Computed values

amorphous SiO₂ surface with an OH density of 4.1 nm⁻², reaction [C3H8Si]H* + RuO4 → [C3H8Si]ORuO2(OH)* at a full inhibitor layer of (dimethylamino)trimethylsilane (bound by SiMe3(NMe2) + H* → SiC3H9* + C2H7N; 2.8 per nm²), less one molecule per cell,, 1.45 nm² cell by r2SCAN+rVV10 (remark: one patch of a glass that a learned potential made; the slab has a lower form) → d(H–O) of the reacting pair at the TS 1.18 Å, d(C–O) of the reacting pair at the TS 2.26 Å, d(C–H) of the reacting pair at the TS 1.39 Å